crystal, case, theory, remark, log10 of the uptake rate ratio of Cu(111) to ZrO2 at 150 °C, log10 of the uptake rate ratio of Cu(111) to ZrO2 at 250 °C, log10 of the uptake rate ratio of Cu(111) to ZrO2 at 350 °C
"bare Cu(111) versus hydroxylated monoclinic ZrO2(-111), with 4.5 bridging OH per nm²", "initial uptake of (cyclopentadienyl)tris(dimethylamido)hafnium with no inhibitor, under 10 Pa of precursor", transition-state theory on optB88-vdW//r2SCAN+rVV10 (no better than guessing on published processes), "r2SCAN+rVV10 missed its lab check on sticking probabilities; first steps on ideal surfaces, not a film's selectivity; this approach missed its lab check on selectivity; uptake on Cu(111) may be too high", -0.1, -0.7, -0.9